DFT results

Nb-doped Ir(100) (one substitutional Nb in the topmost layer) by RPBE on rescaled rev-vdW-DF2 geometries (remark: the same calculation in rev-vdW-DF2 missed its lab check on pure metals; the real surface reconstructs, unlike this one) => substitution energy (Nb taken from solid Nb, Ir returned to solid Ir) -1.55 eV, segregation energy (from the like site 3.8 Å deep, negative if this site is favored) 0.17 eV
a Si dangling bond (backed by two Si and one O) with Al in place of the Si near the interface of HfO2/SiO2 on Si(001), 0.5 Å into the Si from interface 4, the lower (001) face of Si against SiO2 by hybrid DFT (HSE06) (remark: one site in one model; one charge is only metastable; this method missed its lab check) => transition level above valence band of Si (0/-1) 1.61 eV
Ti(0001)/w-Al0.86B0.14N(0001)/Ti(0001) junction in short circuit, 8 cation planes thick, ordered alloy with zigzag chains of the rarer cation, hcp Ti strained to fit the film, single domain by LDA on r2SCAN+rVV10 geometries (remark: the same calculation in HSE06 missed its lab check; an electrode reconstructed; an interface reacted) => electron barrier (interface that the polarization points away from) 1.35 eV, electron barrier (interface that the polarization points toward) 1.37 eV, hole barrier (interface that the polarization points away from) 2.79 eV, hole barrier (interface that the polarization points toward) 2.78 eV
1L CuYP2Se6 (CuInP2S6 prototype), relaxed from a polar start, dipole pointing up by r2SCAN+rVV10 (remark: this method missed its lab check; another form is lower than the polar one) => height of the mobile cation above the layer's middle 1.182 Å